Calculated properties

| formula | symmetry | theory | remark | highest zone-center phonon [cm⁻¹] |
|---|---|---|---|---|
| BSbGaAl2As5 | R3m | PET-OMat-S (machine-learned potential) | without LO-TO splitting | 589 |